[r²SCAN+rVV10 on rescaled PBEsol geometries] cubic cobalt (Co) [Fm-3m, no. 225], atomic Cl adsorbate on the (111)-oriented surface, non-reconstructed (332) vicinal, 11.3 Å terraces separated by close-packed type-B steps with triangular microfacets, Cl at the step in 2-fold coordination with edge Co, Cl–Cl spacing 7.3 Å along the step (remark: not checked against measurements): energy relative to its best terrace site = -0.28 eV
[r²SCAN+rVV10 on rescaled PBEsol geometries] cubic aluminum (Al) [Fm-3m, no. 225], atomic N adsorbate on the (111)-oriented surface, unreconstructed vicinal (332), close-packed B-type steps (triangular microfacet), terrace width 13.1 Å, one N per 8.5 Å of step length, N in an fcc site at the step, bound to 2 step-edge and 1 terrace Al (remark: not checked against measurements): energy relative to its best terrace site = -0.07 eV